With DFT-HSE06, we obtain for monoclinic ordered MgGeAs1.5P0.5 (space group C2, monoclinic) a theoretical Eg^dir of 1.77 eV and a theoretical Eg (with SOC) of 1.73 eV.
With DFT-r2SCAN, we obtain for the (111) surface of BeGeAs2 (space group I-42d) (remark: may be polar) an E_surf of 1.04 J m⁻².
Calculations on the monoclinic Ag2Zn2Al(112) surface (space group C2/c, monoclinic) with DFT-r2SCAN yield a work function of 4.26 eV.
With DFT-r2SCAN, we obtain for orthorhombic TlO(OH) (space group Pmn21, orthorhombic) a clamped-ion permittivity ε∞ computed with the r2SCAN functional of 6.19.
With DFT-r2SCAN, we obtain for TaV2 Laves phase (space group Fd-3m, cubic) a density of 10.50 g cm⁻³, an energy relative to the most stable decomposition products of 15 meV atom⁻¹, a cohesive energy of 5.89 eV atom⁻¹ and a total density of states (TDOS) at EF of 1.72 per eV per atom.
With r2SCAN+D4, we obtain for monoclinic VTe2I2 (space group C2/m, monoclinic) a magnetization M of 0.00 Bohr magnetons per atom.
With DFT-r2SCAN, we obtain for a neutral missing lanthanum atom (v_{La}) in orthorhombic LaAg2Bi2 (space group Cmcm, orthorhombic) (La-rich regime) an E_form of 3.71 eV.
Calculations on hexagonal Y5Sn3 (space group P63/mcm, hexagonal) with DFT-r2SCAN yield a G-modulus of 48 GPa and an E-modulus of 116 GPa.
Calculations on Ag3Mn(IO3)6 (space group P-1) with DFT-r2SCAN yield a formation energy from the elements of -0.46 eV atom⁻¹.
With r2SCAN+rVV10, we obtain for CrSiTe3 (space group R-3) an average volume per atom of 28.1 A^3/atom.
Calculations on triclinic Ba7ZnW8O32 (space group P1, triclinic) (without spin polarization) with B3LYP yield a theoretical band gap of 5.89 eV.
Calculations on the (100) surface of BaMg11 (space group I41/amd) with DFT-r2SCAN yield a work function of 3.18 eV.
Calculations on the orthorhombic CsLa2CuSe4(130) surface (space group Cmcm, orthorhombic) with r2SCAN+rVV10 yield an E_surf of 0.48 J m⁻².
Calculations on Mn16O31Cl (space group Fmm2) with r2SCAN+U yield a magnetization M of 0.01 Bohr magnetons per atom.
With r2SCAN+rVV10, we obtain for TaRhTe4 (space group Pmn21) an average volume per atom of 26.6 A^3/atom.
With DFT-r2SCAN, we obtain for the eta-Fe5Si3(10-11) surface an E_surf of 1.98 J m⁻².
Calculations on a neutral N vacancy in Zr4AlN2 (space group Cmcm) (N-rich) with DFT-r2SCAN yield an E_form of 4.23 eV.
With r2SCAN+U, we obtain for the orthorhombic MgNiGeO4(121) surface (space group Pnma, orthorhombic) an E_surf of 1.39 J m⁻².
With r2SCAN+rVV10, we obtain for trigonal In16Ge15RuTe48 (space group P31m, trigonal) a G-modulus of 15 GPa and an E-modulus of 38 GPa.
Calculations on orthorhombic La3InTe2 (space group Immm, orthorhombic) with DFT-r2SCAN yield a theoretical band gap of 0.00 eV.
Calculations on orthorhombic Zr3ZnN (space group Cmcm, orthorhombic) with DFT (LDA) yield a magnetization M of 0.00 Bohr magnetons per atom.
With rev-vdW-DF2, we obtain for 2H-WS2 (space group P63/mmc) a magnetization M of 0.00 Bohr magnetons per atom.
Calculations on orthorhombic Ca7PbPt24O48 (space group Cmmm, orthorhombic) with DFT-r2SCAN yield a formation energy from the elements of -1.18 eV atom⁻¹.
Calculations on orthorhombic ordered Cd0.6Zn0.4Te0.2Se0.8 (space group Imm2, orthorhombic) with DFT-HSE06 yield a theoretical Eg^dir of 1.28 eV.
Calculations on tetragonal zinc cyanamide (ZnCN2) (space group I-42d, tetragonal) with DFT-HSE06 yield a HSE06 bulk modulus of 77 GPa, an elastic shear modulus μ at the HSE06 level of 25 GPa and a modulus of elasticity (HSE06) of 66 GPa.
Calculations on Ta on W's site in monoclinic WO3 (space group P21/c) with r2SCAN, against HSE06's band edges yield a donor depth below Ec of 1.90 eV, an EA − EV of 1.00 eV and a trap depth of the deepest defect level, relative to the nearest band edge of 1.00 eV.
Calculations on tetragonal Sc5Te4 (space group I4/m, tetragonal) (temperature: 1600) with PET-OMat, by classical dynamics yield a linear thermal expansivity α averaged over 300–1600 K in MD with a foundation potential of 19.6 ×10⁻⁶ K⁻¹.
Calculations on the monoclinic CoNbTe2(100) surface (space group P21/c, monoclinic) with r2SCAN+rVV10 yield an E_surf of 0.21 J m⁻².
Calculations on the hexagonal Hf3Ti2Ge3(0001) surface (space group P63/mcm, hexagonal) with DFT-PBEsol yield an E_surf of 2.13 J m⁻².
With RPBE, we obtain for the (001) surface of Ca2LaGa4 (space group Immm) (remark: on (001), N next to Ca, H to Ca and Ga) an Ea(NH3(g) dissociative adsorption, RPBE) of 0.51 eV, a dissociation barrier of adsorbed NH3 (RPBE) of 1.07 eV and a RPBE transition-state energy for NH3 dissociation of 0.508 eV.
With DFT-PBEsol, we obtain for the (100) surface of Mo3Ir (space group Pm-3n) a work function of 4.58 eV.
Calculations on cubic cesium silver antimony chloride with G0W0@r2SCAN, before the exciton yield a theoretical Eg (G0W0, no excitonic correction) of 2.70 eV.